* the reactant complex of the gas-phase ligand exchange MoF5 + AlH(CH3)2 → MoHF4 + Al(CH3)2F, doublet: ωB97X-D3(BJ) Al–F distance (bond formed in the reaction) 1.73 Å, Mayer bond order of the new Al–F bond made by the reaction 0.73
* the product complex of the gas-phase ligand exchange Rh(CH3)F5 + Al(CH3)3 → Rh(CH3)2F4 + Al(CH3)2F, quartet: ωB97X-D3(BJ) Al–F distance (bond formed in the reaction) 1.67 Å, Mayer bond order of the new Al–F bond made by the reaction 1.05